Computed values

| crystal | symmetry | case | functional | remark | total magnetic moment per cell [μB] | maximum atom-resolved spin moment [μB] |
|---|---|---|---|---|---|---|
| Fe1 K2 O4 Tl1 | #82 | Ti substitutional on Fe (Ti_Fe), 1 in 4 | PBEsol | not the ground state | 14.07 | 3.635 |